First-principles data

formula	space group	method	longitudinal wave velocity of the polycrystalline aggregate [km s⁻¹]	transverse sound velocity v_t of the polycrystalline aggregate [km s⁻¹]	Debye temperature from elastic constants [K]
CaF6NaRb2	#225	PET-MAD-S 1.6 (machine-learned potential)	4.056	2.075	267.6